clean (110) surface of molybdenum, Mo(C6H6)2 adsorbed, 1.12 nm² supercell by r2SCAN+rVV10 (remark: crowded by its periodic images; the adsorbed molecule has a nearly broken bond) -> d<sub>min</sub>(Mo_mol–Mo_surf) 2.44 Å, closest C···Mo contact, C of the molecule to Mo of the surface 2.16 Å, maximum Mo-C bond elongation upon adsorption 128 %, net Bader charge on the adsorbed molecule -2.13 e